| formula | symmetry | system | functional | remark | result |
|---|---|---|---|---|---|
| HfNbSe2Te2 | Cm | - | HSE06+D3(BJ) | - | average DOS within approximately ±0.2 eV of the Fermi level 0.391 states/eV per atom |
| Sc4Ag2MgAl | R-3m | - | OFR2 | - | average DOS within approximately ±0.2 eV of the Fermi level 0.906 states/eV per atom |
| V3Mo5 | Im-3m | - | TM | - | average DOS within approximately ±0.2 eV of the Fermi level 0.548 states/eV per atom |
| Mn4C | Pm-3m | on the lattice of Mn4N | r2SCAN+rVV10 | - | average DOS within approximately ±0.2 eV of the Fermi level 0.913 states/eV per atom; spin polarization ratio near the Fermi energy -19.22 %; largest single-site spin moment (m_max) 4.034 μ_B |
| Mn4GaAlN2 | P-6m2 | - | optPBE-vdW | - | average DOS within approximately ±0.2 eV of the Fermi level 0.701 states/eV per atom; spin polarization ratio near the Fermi energy -27.52 %; largest single-site spin moment (m_max) 1.747 μ_B |
| TaWMo4CuIr | Pmm2 | +2% biaxial strain in the (010) plane | HSE | doubtful: the average over energy may be far from the value at the Fermi level itself, and can even change the other way | average DOS within approximately ±0.2 eV of the Fermi level 0.662 states/eV per atom |
| PdIn5 | P4/mmm | -0.75% uniaxial strain along [110] | LDA | - | average DOS within approximately ±0.2 eV of the Fermi level 0.369 states/eV per atom; strain energy 0.160 meV/atom; applied uniaxial stress (σ > 0 for tension) -0.357 GPa |
| CuAl6 | I4/mmm | - | OFR2 | - | average DOS within approximately ±0.2 eV of the Fermi level 0.350 states/eV per atom |
| PdAlF6 | C2/m | - | rev-vdW-DF2 | doubtful: the average over energy may be far from the value at the Fermi level itself, and can even change the other way | average DOS within approximately ±0.2 eV of the Fermi level 0.716 states/eV per atom |
| Cd2LaRh | Cmcm | - | TM | - | average DOS within approximately ±0.2 eV of the Fermi level 0.573 states/eV per atom |
| Cu4LiAl | C2/m | +2% uniaxial strain along [001] | LDA | - | average DOS within approximately ±0.2 eV of the Fermi level 0.294 states/eV per atom |
| Sn4C2TeSe | P-6m2 | - | SCAN | - | average DOS within approximately ±0.2 eV of the Fermi level 0.385 states/eV per atom |
| In2AgSb | P4/mmm | - | HSE | - | average DOS within approximately ±0.2 eV of the Fermi level 0.340 states/eV per atom; ⟨vF⟩ 10.19 10⁵ m/s |
| V5Ru4Co | P4/mmm | - | SCAN+rVV10 | doubtful: the average over energy may be far from the value at the Fermi level itself, and can even change the other way | average DOS within approximately ±0.2 eV of the Fermi level 0.822 states/eV per atom |
| UV2 | Fd-3m | +4.5% uniaxial strain along [001] | r2SCAN+SOC | - | average DOS within approximately ±0.2 eV of the Fermi level 1.855 states/eV per atom; strain energy 16.22 meV/atom; applied uniaxial stress (σ > 0 for tension) 6.804 GPa |
| IrMn3Ag2 | Pm | - | r²SCAN | - | average DOS within approximately ±0.2 eV of the Fermi level 0.512 states/eV per atom; spin polarization ratio near the Fermi energy -26.91 %; largest single-site spin moment (m_max) 4.232 μ_B |